Simulation summary

Compound, Symmetry, Case, Theory, N(E) within ~0.2 eV of EF [states/eV per atom], Spin polarization near the Fermi level [%], max. atomic spin moment ms [Bohr magnetons]
Co1 Ni1 Pd1 Pt1, Cmmm, +1.5% strain applied along the [001] axis, WC, 1.249, -63.66, 1.929